First-principles data

crystal  space group  method  remark  ΔEf [eV atom⁻¹]
AgCuO  Cmcm  rSCAN  doubtful: it includes the strain energy of another functional's geometry  -0.3